BLYP predicts that the (0001) surface of Pt3Pd2Zn4 (P-3m1) (8.0 Å film) (remark: doubtful) has a work function of 4.5 eV. DFT (r2SCAN) gives an AsC2PTi4(11-20) slab (P-6m2, no. 187) (film thickness 7.8 Å) a work function of 4.2 eV. DFT (r2SCAN) predicts that a (010)-oriented surface of SrCa3Zn intermetallic (Cm, no. 8) (film thickness 8.2 Å) has a work function of 2.7 eV. HISS gives a (10-10)-oriented surface of La3ZnIn2 intermetallic (P-3m1, no. 164) (film thickness 9.4 Å) a work function of 3.2 eV. DFT (r2SCAN) predicts that a (001)-oriented surface of yttrium scandium telluride YSc2Te4 (C2/m, no. 12) (film thickness 12.8 Å) has a work function of 4.7 eV. hybrid DFT (HSE06) predicts that the (001) surface of Y2Nb2C3 (C2/m) (10.9 Å film) has a work function of 3.7 eV. DFT-PBEsol predicts that the (11-20) surface of MnCu3Al6 (P3m1) (4.1 Å film) has a work function of 4.5 eV. hybrid DFT (HSE06) gives an ordered Ba0.5Sr0.5MgBi2(100) slab (I4mm, no. 107) (film thickness 11.6 Å) (remark: doubtful) a work function of 3.7 eV. DFT (r2SCAN) predicts that a (100)-oriented surface of Ru6Pt intermetallic (C2/m, no. 12) (film thickness 4.4 Å) has a work function of 4.6 eV. DFT (r2SCAN) gives a (110)-oriented surface of Nb4W3Mo4 intermetallic (C2/m, no. 12) (film thickness 8.9 Å) a work function of 4.2 eV. optB88-vdW predicts that the (100) surface of HfTa2Ge2 (P4/mbm) (13.9 Å film) has a work function of 4.6 eV. DFT (r2SCAN) gives a (100)-oriented surface of calcium copper phosphide CaCuP2 (Cmcm, no. 63) (film thickness 10.2 Å) a work function of 3.9 eV. DFT (r2SCAN) gives the (11-20) surface of HgGe2S2 (R-3m) (7.1 Å film) a work function of 4.4 eV. r²SCAN+rVV10 gives a (100)-oriented surface of Co8Al intermetallic (I4/mmm, no. 139) (film thickness 11.1 Å) a work function of 4.6 eV. DFT (r2SCAN) predicts that a C2N2TaZr3(11-20) slab (R-3m, no. 166) (film thickness 6.4 Å) has a work function of 3.3 eV. N12 predicts that a (101)-oriented surface of Sr2Cu intermetallic (I4/mcm, no. 140) (film thickness 10.3 Å) (remark: doubtful: the cells may differ in a second way, such as a distortion that only some of them made, so their differences needn't come from the stated change) has a work function of 2.3 eV. DFT-PBEsol predicts that a (100)-oriented surface of Zr2Al3 intermetallic (Fdd2, no. 43) (film thickness 4.8 Å) has a work function of 3.9 eV. DFT-PBEsol gives a CsCl-type ScZn(110) slab (film thickness 11.7 Å) a work function of 3.9 eV. vdW-DF3-opt2 predicts that the (100) surface of ZrTaSi (P4/nmm) (7.6 Å film) has a work function of 4.3 eV. hybrid DFT (HSE06) gives a (10-10)-oriented surface of Co2Pd intermetallic (P-62m, no. 189) (film thickness 15.5 Å) a work function of 4.3 eV. DFT-PBEsol gives the (101) surface of RhAuIn4 (P4/mmm) (3.7 Å film) a work function of 4.0 eV. DFT (r2SCAN) predicts that a (010)-oriented surface of Ba2PtAuAl4 intermetallic (Amm2, no. 38) (film thickness 10.7 Å) has a work function of 3.8 eV. DFT-PBEsol predicts that a (10-10)-oriented surface of hafnium copper silicide Hf3Cu4Si2 (P-62m, no. 189) (film thickness 21.6 Å) has a work function of 3.6 eV. hybrid DFT (HSE06) gives a (100) film of TaNb8 intermetallic (≈10 Å thick, Nb → V substitution at the outermost Nb sites) a work function of 3.5 eV. DFT-PBEsol gives the (100) surface of BaIr2Sn2 (P4/nmm) (4.5 Å film) a work function of 3.4 eV. DFT (r2SCAN) gives a (100)-oriented surface of NiAl2 intermetallic (C2/m, no. 12) (film thickness 12.8 Å) a work function of 4.5 eV. DFT-PBEsol predicts that Sb substituting for Se (site 1 of 2) in a sheet of ReSeTe (1 in 12) has a work function of 4.8 eV. TASK predicts that the (110) surface of Ru2Ir3Zn (P4/mmm) (7.6 Å film) has a work function of 4.8 eV. DFT-PBEsol predicts that a (100)-oriented surface of copper nickel oxide CuNiO2 (C2/m, no. 12) (film thickness 9.7 Å) has a work function of 4.8 eV. TM gives the (110) surface of TiVAl2 (P4/mmm) (9.6 Å film) a work function of 4.2 eV. DFT-PBEsol gives a (11-20) film of niobium indium sulfide NbInS2 (≈8 Å thick, Nb → Ta substitution at the outermost Nb sites) a work function of 4.1 eV. hybrid DFT (HSE06) predicts that a (001)-oriented surface of platinum gallium silicide Pt2GaSi (P2_1/m, no. 11) (film thickness 18.7 Å) has a work function of 4.1 eV.